Simulation summary

Task: estimate the LDA result for SnPb2Si3Ge6 [P31m] (-2.4% biaxial strain in the (0001) plane) (remark: doubtful).
Answer: strain energy 13.95 meV per atom

Q: What does PW91 give for BiCu intermetallic [P6_3/mmc]?
A: The mean atomic volume is 22 Å3/atom.

Task: estimate the PBE result for CuInOTe [Pmm2].
Answer: E_form -0.5 eV atom⁻¹

Q: What does PBEsol give for La2F3Br3 [P-6] (remark: without LO-TO splitting)?
A: The maximum zone-center phonon frequency (no LO-TO splitting) is 343 cm^-1.

Task: estimate the PBEsol result for the thorium osmium boride ThOs2B2 [Fddd] (+0.5% biaxial strain in the (010) plane).
Answer: mean atomic volume 15 Å3/atom

Task: estimate the PBE+U result for MnBaGe2O7 [Cmcm].
Answer: total magnetic moment per atom 0.0 μ_B/atom

Task: estimate the PET-OMAD-S+D3(BJ) (machine-learned potential) result for the scandium copper indium oxide ScCu2InO4 [P-3m1] (-1% biaxial strain in the (0001) plane).
Answer: strain energy 1.715 meV per atom and average in-plane stress (tensile positive) -2.178 GPa

Task: estimate the MACE-MPA-0 (machine-learned potential) result for W2SeTe3 [C2/m] (remark: doubtful: it includes the strain energy of another functional's geometry).
Answer: energy per atom referenced to the Imm2-ordered phase with 36% unlike pairs -3.330 meV per atom